{"compound": "orthorhombic LuVO₃", "space_group": "No. 62", "system": "(1 0 0) face, 11.1 Å film", "method": "DFT-HSE06", "calculated energy band gap [eV]": 2.49}
{"compound": "monoclinic Ag₂SiS₃", "space_group": "No. 9", "system": "platinum-for-silver substitution (site 1 of 2), 1 in 12", "method": "HSE12", "calculated HOMO-LUMO gap [eV]": 1.637, "net spin magnetic moment per cell [Bohr magnetons]": 1, "maximum local spin moment [Bohr magnetons]": 0.483}
{"compound": "rhombohedral Co₂Pd₂Ni", "space_group": "No. 160", "method": "DFT-r2SCAN", "remark": "doubtful: it includes the strain energy of another functional's geometry", "ΔHf [eV/atom]": 0.07}
{"compound": "orthorhombic Fe₄Co", "space_group": "No. 69", "system": "(0 1 0) face, 5.9 Å film", "method": "DFT-r2SCAN", "work function φ [eV]": 4.89}
{"compound": "monoclinic CuSnBiTe₃", "space_group": "No. 11", "system": "(1 1 0) face, 7.7 Å film", "method": "DFT-PBEsol", "⟨dNN⟩ [Å]": 2.750, "extent of the slab's atomic coordinates along the surface normal [Å]": 6.743, "separation of the closest pair of atoms [Å]": 2.494}
{"compound": "L12 Pt₃Al", "system": "manganese-for-platinum substitution, 1 in 24", "method": "DFT-r2SCAN", "unit-cell parameter a [Å]": 3.889, "mean dopant–neighbour distance over the 12 closest atoms [Å]": 2.740, "volume change per atom [%]": -0.034}
{"compound": "trigonal PdNi₅PtGe₄", "space_group": "No. 156", "system": "neutral platinum-on-germanium antisite (7-fold site), 33-atom cell, from the pure elements", "method": "BEEF-vdW", "remark": "doubtful: it includes the strain energy of another functional's geometry", "defect formation enthalpy ΔHf [eV]": 1.30}
{"compound": "orthorhombic ordered Ta₅Ge₂.₅Si₀.₅", "space_group": "No. 22", "system": "neutral tantalum vacancy (11-fold site), 32-atom cell", "method": "r2SCAN-L", "density of states within about 0.4 eV of the Fermi energy [states/eV per atom]": 0.351}
{"compound": "BaTiO3", "space_group": "Amm2", "system": "Ir substituting for Ti, 25% Ir", "method": "M06-SX", "calculated widest DOS gap near the Fermi level EF [eV]": 1.407, "calculated HOMO-LUMO gap [eV]": 1.356, "net spin magnetic moment per cell [Bohr magnetons]": 1, "maximum local spin moment [Bohr magnetons]": 0.697, "expt.": "undoped BaTiO3 (P4mm): band gap 3.3 eV"}
{"compound": "Co2Ge3O8", "space_group": "C2/m", "system": "(110) surface, 14.7 Å film", "method": "DFT-HSE06", "⟨dNN⟩ [Å]": 1.867, "extent of the slab's atomic coordinates along the surface normal [Å]": 13.86, "separation of the closest pair of atoms [Å]": 1.711}
{"compound": "tetragonal Ca₄GeS₅", "space_group": "No. 79", "method": "PET-OMat-S (machine-learned potential)", "remark": "without LO-TO splitting", "highest Γ-point phonon frequency [1/cm]": 247}
{"compound": "FeCo7Ni4", "space_group": "Cm", "method": "DFT-r2SCAN", "density of states within about 0.4 eV of the Fermi energy [states/eV per atom]": 0.891, "spin polarization ratio near the Fermi energy [%]": -67.19, "maximum local spin moment [Bohr magnetons]": 2.941}
{"compound": "A15 triniobium germanide", "system": "zinc-for-niobium substitution, 1 in 24", "method": "DFT (LDA)", "density of states within about 0.4 eV of the Fermi energy [states/eV per atom]": 0.920}
{"compound": "triclinic Ca₃Ag₃Ga", "space_group": "No. 2", "system": "mercury-for-gallium substitution, 1 in 4", "method": "DFT-PBEsol", "unit-cell parameter a [Å]": 4.350, "lattice constant b [Å]": 5.924, "unit-cell parameter c [Å]": 14.48, "mean dopant–neighbour distance over the 4 closest atoms [Å]": 2.817, "volume change per atom [%]": 0.941}
{"compound": "rhombohedral ordered Sn₀.₅Si₃Ge₂.₅C", "space_group": "No. 160", "system": "lead-for-silicon substitution (site 5 of 6), 1 in 18", "method": "mBEEF", "remark": "doubtful: it includes the strain energy of another functional's geometry", "energy of substitution [eV]": 1.51}
{"compound": "Mg3Rh2Zn4", "space_group": "C2/m", "system": "(001) surface, 7.7 Å film", "method": "PET-OMat-S (machine-learned potential)", "surface energy γ [J m⁻²]": 0.81}
{"compound": "monoclinic SnPSe₃", "space_group": "No. 14", "system": "tellurium-for-selenium substitution (site 2 of 3), 1 in 24", "method": "r2SCAN+rVV10", "remark": "doubtful: it includes the strain energy of another functional's geometry", "energy of substitution [eV]": 0.45}
{"compound": "trigonal TaMoSi₂C₄", "space_group": "No. 156", "system": "(112̄0) face, 7.8 Å film", "method": "rev-vdW-DF2", "remark": "doubtful: it includes the strain energy of another functional's geometry", "surface energy γ [J m⁻²]": 2.33}
{"compound": "Mg₂ZnO₃", "system": "(001) film, about 13 Å thick ({100} on the underlying cubic axes), with Hg for the outermost Zn", "method": "HSE12s", "calculated smallest direct gap [eV]": 0.950}
{"compound": "delta′-NbN", "space_group": "P63/mmc", "system": "Pt substituting for Nb, 1 in 18", "method": "DFT-HSE06", "energy of substitution [eV]": 5.61}
{"compound": "tetragonal Ni₅InTe", "space_group": "No. 123", "system": "neutral nickel vacancy (12-fold site), 28-atom cell", "method": "TM", "density of states within about 0.4 eV of the Fermi energy [states/eV per atom]": 0.607}
{"compound": "orthorhombic Au₆Sn₂Bi₃Sb", "space_group": "No. 38", "method": "DFT-r2SCAN", "volume per atom [Å³/atom]": 24.4}
{"compound": "FeCuGe4", "space_group": "Fmmm", "system": "Mo substituting for Fe, 1 in 4", "method": "DFT-r2SCAN", "unit-cell parameter a [Å]": 8.475, "lattice constant b [Å]": 8.454, "unit-cell parameter c [Å]": 10.15, "mean dopant–neighbour distance over the 10 closest atoms [Å]": 2.601, "volume change per atom [%]": 3.629}
{"compound": "copper(II) tetracyanidoborate", "system": "sheet", "method": "DFT (LDA)", "ionization potential [eV]": 9.14}
{"compound": "monoclinic ordered HgS₀.₂Se₀.₂Te₀.₆", "space_group": "No. 8", "system": "bismuth-for-tellurium substitution (site 3 of 3), 1 in 9", "method": "DFT-r2SCAN", "remark": "doubtful: the moment doesn't fit the electron count, so bands are partly filled on this k-mesh", "net spin magnetic moment per cell [Bohr magnetons]": 0.574, "maximum local spin moment [Bohr magnetons]": 0.092}
{"compound": "tetragonal AgCuZnSiTe₄", "space_group": "No. 82", "method": "GW (G0W0 from r2SCAN)", "calculated widest DOS gap near the Fermi level EF [eV]": 0.722, "calculated HOMO-LUMO gap [eV]": 0.722}
{"compound": "rhombohedral Sc₂MnTiO₆", "space_group": "No. 146", "system": "vanadium-for-titanium substitution, 1 in 4", "method": "DFT-r2SCAN", "net spin magnetic moment per cell [Bohr magnetons]": 21, "maximum local spin moment [Bohr magnetons]": 4.213}
{"compound": "LaPO4", "space_group": "P6222", "system": "neutral Cu interstitial, 36-atom cell", "method": "DFT-HSE06", "calculated widest DOS gap near the Fermi level EF [eV]": 1.637, "calculated HOMO-LUMO gap [eV]": 1.539, "net spin magnetic moment per cell [Bohr magnetons]": 1, "maximum local spin moment [Bohr magnetons]": 0.153, "expt.": "undoped LaPO4 (P21/c): band gap 8.7 eV"}
{"compound": "orthorhombic TlCuHfSe₃", "space_group": "No. 63", "system": "magnesium-for-copper substitution, 1 in 6", "method": "DFT-r2SCAN", "energy of substitution [eV]": -0.66}
{"compound": "monoclinic Sr₂ZnNSb", "space_group": "No. 11", "system": "aluminum-for-zinc substitution, 1 in 8", "method": "DFT-PBEsol", "remark": "doubtful", "net spin magnetic moment per cell [Bohr magnetons]": 0.000, "maximum local spin moment [Bohr magnetons]": 0.000}
{"compound": "monoclinic SrMg₂I₆", "space_group": "No. 12", "system": "sheet, 2 layers", "method": "mTASK", "ionization potential [eV]": 7.03}
{"compound": "tetragonal TiAl₂", "space_group": "No. 139", "system": "neutral titanium vacancy, 27-atom cell", "method": "DFT-r2SCAN", "density of states within about 0.4 eV of the Fermi energy [states/eV per atom]": 0.607}